* Pd3HgH (space group Pm-3m, no. 221): r²SCAN volume-normalized absorption cross section of a small nanosphere in water (400–700 nm) 19 μm²/μm³, volume-normalized absorption cross section of a small nanosphere in water (700–1350 nm) 6.1 μm²/μm³